formula & symmetry & case & functional & result \\
\hline
AlTi2N & P63/mmc, no. 194 & substitutional vanadium on the Al site & PBEsol on r²SCAN geometries & atomic magnetic moment of vanadium 0 Bohr magnetons \\
Ti3SiC2 & P63/mmc & V migration by the vacancy mechanism, on Si's site, paired with a vacancy of Si & RPBE on r²SCAN geometries & magnetic moment of V at the transition state 1.28 Bohr magnetons \\